Task: estimate the WC result for NiPdCoFe (Pmmm, no. 47).
Answer: DOS within ~0.2 eV of E_F 0.719 states/eV per atom, average Fermi velocity 3.623 10⁵ m/s, spin polarization near E_F -56.16 % and max. atomic spin moment m_s 2.867 μB